{"formula": "Mn6CoIr", "sg": "#38", "xc": "r2SCAN", "EFG Vzz (Co) [×10²¹ V/m²]": 1.33, "EFG asymmetry (Co)": 0.21, "Co quadrupolar coupling constant CQ (absolute value) [MHz]": 13.5, "highest-frequency Co NQR line [MHz]": 2.88}